Calculated properties

Task: estimate the r²SCAN with semicore states result for an O atom (bonded to 3 Ga at 1.87 to 2.02 Å) in amorphous Ga₂O₃ (a-Ga₂O₃) (quenched, defect-free, sample ID 6) (remark: such values missed their lab check; a learned potential made the glass).
Answer: ¹⁷O quadrupolar coupling constant C_Q 4.33 MHz

Task: estimate the LAK on r²SCAN geometries result for an O atom (bonded to 1 In and 2 Ga at 1.88 to 2.26 Å) (the higher in coupling of 2 such) in amorphous ternary oxide containing indium and gallium in a mole ratio of 1 to 1 (quenched, defect-free, sample ID 5) (remark: such values missed their lab check; a learned potential made the glass).
Answer: ¹⁷O quadrupolar coupling constant C_Q 4.82 MHz